Computed values

Task: estimate the r2SCAN+rVV10 result for AgCl6HfNa (P-31c, No. 163).
Answer: electron effective mass m* 4.30 m0

Task: estimate the r2SCAN meta-GGA result for Pd3Sc2 (Cmcm, No. 63) (remark: metallic, and in good metals electrons carry most of the heat).
Answer: Pugh ratio (K/G) 4.40, longitudinal sound velocity v_L 4.55 km/s, speed of sound (transverse waves) 1.90 km/s, Debye velocity 2.15 km/s, θ_Debye 248 K and minimum lattice thermal conductivity 0.70 W m⁻¹ K⁻¹

Task: estimate the r2SCAN meta-GGA result for INiO6Sr (C2, No. 5).
Answer: average QTAIM atomic volume of Sr 17.6 Å³, average QTAIM atomic volume of Ni 7.6 Å³, average QTAIM atomic volume of I 8.6 Å³ and average QTAIM atomic volume of O 14.5 Å³

Task: estimate the r2SCAN meta-GGA result for AuCa5Pt2 (I4/mcm, No. 140).
Answer: volume 26 Å³ per atom

Task: estimate the r2SCAN meta-GGA result for FeV4W (P4/mmm, No. 123).
Answer: zz component of the W electric-field-gradient tensor in its principal axis system 1.06 ×10²¹ V/m², EFG asymmetry (W) 0.00, zz component of the Fe electric-field-gradient tensor in its principal axis system -3.38 ×10²¹ V/m² and EFG asymmetry (Fe) 0.00

Q: What does r2SCAN meta-GGA give for MgPt4Sr2Zn3 (P-4m2, No. 115) (remark: metallic, and in good metals electrons carry most of the heat)?
A: The Pugh ratio (K/G) is 2.99, the longitudinal sound velocity v_L is 3.70 km/s, the speed of sound (transverse waves) is 1.78 km/s, the Debye velocity is 2.00 km/s, the θ_Debye is 220 K and the minimum lattice thermal conductivity is 0.55 W m⁻¹ K⁻¹.

Q: What does r2SCAN meta-GGA give for CaMg6Sr (Amm2, No. 38)?
A: The heat of formation is 0.0 eV per atom.

Task: estimate the r2SCAN+rVV10 result for C4H14F2N2O10P2U2 (P-1).
Answer: calculated E_g^dir 2.75 eV and calculated SOC-corrected band gap 2.47 eV

Task: estimate the r2SCAN meta-GGA result for AgO8Se2Tl3 (P-3m1, No. 164).
Answer: m_e* (∥ ab) 1.0 m0 and conduction-band effective mass along c 0.36 m0

Task: estimate the r2SCAN meta-GGA result for Ba4CaO12Sn3 (Im-3m, No. 229).
Answer: plasma frequency ω_p 1.44 eV, Fermi-surface rms average of v_F 1.54 ×10⁵ m/s, ρλ 39.1 ×10⁻¹⁶ Ω m² and degree of spin polarization of the current -100 %

Task: estimate the r2SCAN meta-GGA result for AtCsO3 (R3m, No. 160).
Answer: zz component of the O electric-field-gradient tensor in its principal axis system 14.2 ×10²¹ V/m², EFG asymmetry (O) 0.03, size of the O NMR quadrupolar coupling C_Q 8.76 MHz and O NQR frequency ν_NQR (highest line) 2.63 MHz

Task: estimate the r2SCAN+rVV10 result for C2Dy7I12O (P-1, No. 2).
Answer: first-neighbor distance r(C–C) 1.43 Å, NN Dy–O separation 2.18 Å, NN Dy–C separation 2.19 Å and NN Dy–I separation 2.94 Å